galena (PbS), Cu-for-Pb substitution (CuPb) / HSE06 / nearest-neighbour distance dNN of Cu (neighbour: S), charge -1 2.31 Å / magnitude of the Cu displacement from its lattice site for defect charge -1 1.31 Å